{"formula": "monoclinic zirconium(IV) oxide", "sg": "P21/c, No. 14", "case": "pair made of an interstitial H atom and a Nb substitutional on Zr (H(i)–Nb(Zr)), q = +1, point group C1", "xc": "PBEsol at r²SCAN's lattice", "d(H–O) at the defect [Å]": 0.998, "H···O distance from the defect H atom to the nearest acceptor it points toward [Å]": 1.894}
{"formula": "hexagonal lanthanum sesquioxide", "sg": "P-3m1, No. 164", "case": "pair made of an interstitial H atom and the La vacancy (H(i)–V(La)), charge state -2, C1 symmetry, close to Cs", "xc": "r2SCAN meta-GGA", "d(H–O) at the defect [Å]": 0.967, "total spin magnetic moment [μ_B]": 0}